At the r2SCAN level, a sheet of CdBr2 shows a calculated electronic band gap of 3.97 eV.
According to PBE0, ordered Al0.75Ga0.25P (P-43m) has a calculated electronic band gap of 3.04 eV.